DFT results

niobium phosphide (NbP) in I41md, #109
functional: GGA-PBE
remark: doubtful: it includes the strain energy of another functional's geometry
formation energy: -1.0 eV per atom

intermetallic NbMo in Cmmm, #65
functional: DFT-LDA
atomic volume: 16 Å³ per atom

AgAlSSe in R3m, #160
functional: GGA-PBE
remark: doubtful
G_VRH: 13.42 GPa
Hill-averaged Young's modulus: 36.81 GPa
second-order elastic constant C11: 70.48 GPa
second-order elastic constant C12: 43.75 GPa
second-order elastic constant C13: 32.16 GPa
second-order elastic constant C33: 71.76 GPa

barium aluminum titanium oxide BaAl2TiO6 in R32, #155
functional: SevenNet-0+D3(BJ) (machine-learned potential)
formation energy: -2.8 eV per atom

Ga4Te3S in P3m1, #156
functional: MS2
remark: doubtful: it includes the strain energy of another functional's geometry
formation energy: -0.4 eV per atom

HZO (HfZrO4) in Cmmm, #65, (001) biaxial strain, ε = +1.5%
functional: GGA-PBE
atomic volume: 13 Å³ per atom

sodium mercury iodide Na2HgI4 in I-4, #82, (001) biaxial strain, ε = +2%
functional: PET-OMat-S (machine-learned potential)
strain energy: 0.816 meV per atom
⟨σ_∥⟩ (tension positive): 0.141 GPa

indium monosulfide (InS) in Pnnm, #58, +3.6% biaxial strain in (100), no Poisson relaxation
functional: MACE-MPA-0 (machine-learned potential)
remark: doubtful: it relaxed to a cell whose proportions differ from the given one's by over 8%
strain energy: 20.08 meV per atom
⟨σ_∥⟩ (tension positive): 3.333 GPa

MgGeZnO3 in P3m1, #156
functional: DFT-LDA
remark: doubtful: it includes the strain energy of another functional's geometry
formation energy: -1.9 eV per atom

MgSe in P63mc, +1.2% shear strain between [11-20] and [1-100]
functional: GGA-PBE
strain energy: 0.205 meV per atom
shear component of the stress tensor: 0.207 GPa

intermetallic RuCo in R-3m, #166
functional: GGA-PBE
net spin moment: 0.5 μB/atom

CaTi4Se8 in R-3m
functional: optB88-vdW
remark: doubtful
density of electronic states g(E) within roughly 0.4 eV on either side of the Fermi level: 0.534 states/eV per atom